Computed values

zinc blende GaN with Ca on 33.3% of the cation sites and Nb on 16.7% of the cation sites (stress-free, one quasi-random Ga24Ca16Nb8N48 cell) was studied in r2SCAN+rVV10 (remark: not checked against measurements), where its lattice constant a equals 4.794 Å.
Within transition-state theory on ωB97M-V//r2SCAN+rVV10, the reaction Si2H6(g) → SiH3* + SiH3* (dissociative adsorption; SiH3 goes to the In atom and SiH3 to the P atom) at two bonded surface atoms (bare In and bare P) on bare InP(111)A-(2×2) (1.80 nm² supercell) (remark: r2SCAN+rVV10 missed its lab check on barriers) is found to have a log10 of the rate of crossing the barrier in s⁻¹ (from the gas at 1 Torr, per free site, 400 °C) of -6.8, a log10 of the rate of crossing the barrier in s⁻¹ (from the gas at 1 Torr, per free site, 550 °C) of -5.2, a log10 of the rate of crossing the barrier in s⁻¹ (from the gas at 1 Torr, per free site, 700 °C) of -4.1, a log10 of the rate constant of crossing the barrier in s⁻¹ (from the adsorbed state, 400 °C) of 0.2, a log10 of the rate constant of crossing the barrier in s⁻¹ (from the adsorbed state, 550 °C) of 2.3 and a log10 of the rate constant of crossing the barrier in s⁻¹ (from the adsorbed state, 700 °C) of 3.8.
An In atom (bonded to 5 O; 3.60 Å from the defect) at interstitial H (charge -1; as H on metal; nearest metals Zn at 1.6 Å, In at 2.0 Å, In at 2.7 Å, Zn at 2.7 Å and Zn at 2.8 Å) in a-In-Zn-O (cation ratio In:Zn = 1:1) was studied in LAK on r2SCAN geometries (remark: such values missed their lab check, which had only other elements; a learned potential made the glass; usually not the lowest form at this charge; includes a lasting rearrangement of the glass), where its quadrupole coupling C_Q of ¹¹⁵In equals -212 MHz.
Within r2SCAN, a freestanding 1.95 nm thick membrane with (100) surface orientation, made of cubic AlOs (Pm-3m, No. 221) (13-atomic-layer slab with two Al-terminated surfaces) is found to have a relaxed interlayer spacing (layers 1 and 2 from the top) of 1.258 Å, a relaxed interlayer spacing (layers 2 and 3 from the top) of 1.559 Å and a relaxed interlayer spacing (layers 3 and 4 from the top) of 1.499 Å.
the MoO2(CH3)Br···Ga(CH3)2Br product complex formed by gas-phase ligand exchange between MoO2Br2 and Ga(CH3)3 (spin multiplicity 1) was studied in PBE0-D3(BJ)//ωB97X-D3(BJ) (remark: not checked against measurements), where its enthalpy at 298 K relative to the separated reactants equals -96.2 kJ/mol.
ZnTe (F-43m) with Li on 1.56% of the Zn sites (2.8×10²⁰ cm⁻³) (periodic array of neutral dopants, at the undoped r2SCAN+rVV10 lattice, no spin-orbit coupling) was studied in TASK on r2SCAN geometries (remark: not checked against measurements), where its number of free holes per dopant equals 1.
Ca-Ti co-doped wurtzite AlN with 8.33% Ca and 8.33% Ti on the cation sites ((0001)-oriented film at 0% biaxial strain, single Al40Ca4Ti4N48 special quasirandom structure, lowest unconstrained polarization-switching path found for 48 formula units) was studied in HSE06 on r2SCAN+rVV10 geometries (remark: not checked against measurements), where its switching barrier equals 78.5 meV per formula unit.
A surface O atom (bonded to H and La, and to Hf of the adsorbate; donating an H bond to O; 0.2 Å above the adsorbate-free surface's top heavy atom) beside the adsorbed product of the step O-Hf(C5H5)(NMe2)2* + H2O → O-Hf(C5H5)(NMe2)(OH)* + HNMe2 (earlier: HfCp(NMe2)3 binds at O-H and loses NMe2 as HNMe2) on hydroxylated hexagonal La2O3(0001), with 10.0 OH per nm² (coverage 0.83 per nm²) was studied in r2SCAN on r2SCAN+rVV10 geometries (remark: one of several forms of this termination; the surface is metastable, as it has a lower form; the product may have lower forms), where its Bader charge of O (ground state) equals -1.36 e.
The reaction O2 → O* + O* (dissociative adsorption) on clean (111) surface of Cu (0.88 nm² supercell) was studied in r2SCAN+rVV10 (remark: not checked against measurements), where its adsorption energy before reaction (negative if bound) equals -1.08 eV, its reaction energy (from the separated reactants to the product) equals -3.41 eV and its reaction energy (from the separated reactants to the product, at the best site found) equals -3.61 eV.
Within PBEsol ΔSCF on r2SCAN geometries, an O atom (bonded to 3 Hf at 1.99 to 2.16 Å; 2.7 Å from the defect's centre; 4.4 Å into the monoclinic HfO2(010) from the electrode's outer plane) at H on O's site (1.7 Å into the monoclinic HfO2(010) from the electrode's outer plane) in a stack of monoclinic HfO2(010) between Pt(111) electrodes (remark: atoms' shifts narrowly missed their lab check; one small model of the interface) is found to have a core-level O 1s binding-energy shift (relative to the same atom without the defect) of 0.30 eV, an initial-state part of the O 1s shift (relative to the same atom without the defect) of 0.36 eV and a final-state (screening) part of the O 1s shift (relative to the same atom without the defect) of -0.06 eV.
The recoil ejection of F from the surface of bare a-InGaZnO4 modified by 2:1 F-for-O replacement (0.9/nm²) (kick along the outward normal to the F atom, which has 1 F-In and 1 F-Ga bonds to the surface and is outermost, 1.16 nm² cell at 0 K) was studied in r2SCAN molecular dynamics (remark: not checked against measurements; a learned potential made the glass; from the kinematics of one elastic head-on hit from behind, so not a sputtering threshold), where its minimum He ion energy to give the threshold recoil equals 11.0 eV, its minimum Ne ion energy to give the threshold recoil equals 6.36 eV, its minimum Ar ion energy to give the threshold recoil equals 7.27 eV, its minimum Kr ion energy to give the threshold recoil equals 10.5 eV, its minimum Xe ion energy to give the threshold recoil equals 14.4 eV and its minimum electron energy to give the threshold recoil equals 52.3 keV.
Within PW6B95-D3(BJ)//ωB97X-D3(BJ), the gas-phase conversion of NbCl5 to Nb(SiCl3)Cl4 via silylation by Si2Cl6 with release of SiCl4 (remark: not checked against measurements) is found to have an activation enthalpy at 298 K (from separated reactants, singlet path) of 145.1 kJ/mol.
A defect pair of a F-on-O substitution and a N-on-O substitution in θ-alumina (C2/m, No. 12) (charge +1, spin 1/2, on the O site with 3 Al at a mean 1.83 Å and the O site with 3 Al at a mean 1.79 Å, about C1 symmetry, nucleus: O with 3 Al at 1.73 to 1.90 Å, 2.84 Å from the atom with the most spin) was studied in HSE06, where its net p spin on the atom (in its PAW sphere) equals 0.020 electrons.
Within HSE06, interstitial copper near the interface between amorphous Al2O3 and the underlying amorphous InGaZn4O7 (1.8 Å into the amorphous Al2O3 from interface 1, bonded to 4 O at charge +3, bonded to 4 O at charge +1, Fermi level at the VBM of amorphous InGaZn4O7, against fcc Cu) (remark: one site in one model; not converged with the cell's size; a hybrid's energy for a metal is a doubtful reference; not checked against measurements) is found to have a formation energy (charge +3) of -3.65 eV and a formation energy (charge +2) of -3.42 eV.
A Zn atom (bonded to 4 O and 1 H; to 4 O without the defect; 1.75 Å from the defect) at an O vacancy with one H 2.8 Å away (charge -1; as H on metal; the missing O was bonded to 3 In; the metals nearest to the vacant site are In at 1.9 Å, In at 2.0 Å, In at 2.5 Å, In at 3.1 Å and In at 3.2 Å) in In-Ga-Zn oxide (amorphous, 4:2:3 metal atomic ratio) was studied in HSE06 on r2SCAN geometries (remark: such values missed their lab check; a learned potential made the glass; metals trap two of the electrons, and in HSE06 such forms are almost never as stable as charge +1), where its quadrupole coupling C_Q of ⁶⁷Zn equals 20.8 MHz.
gaseous CH2FBr (name: bromofluoromethane) was studied in G0W0@ωB97X-D3(BJ)//ωB97X-D3(BJ), where its binding energy of occupied level 1 (counted from the highest, with levels of like energy grouped) equals 11.0 eV, its binding energy of occupied level 2 (counted from the highest, with levels of like energy grouped) equals 11.2 eV, its binding energy of occupied level 3 (counted from the highest, with levels of like energy grouped) equals 13.1 eV, its binding energy of occupied level 4 (counted from the highest, with levels of like energy grouped) equals 14.3 eV, its binding energy of occupied level 5 (counted from the highest, with levels of like energy grouped) equals 16.9 eV and its binding energy of occupied level 6 (counted from the highest, with levels of like energy grouped) equals 18.2 eV.